First-principles data

Q: What does MACE-MPA-0 (machine-learned potential) give for Cu₂CeLaGe₂ [P6̄m2, no. 187]?
A: The bulk modulus is 68 GPa.

Q: What does r2SCAN give for Cd5S3Te2 [Imm2] (-0.75% biaxial strain in the (010) plane)?
A: The volume is 28.7 Å³ per atom.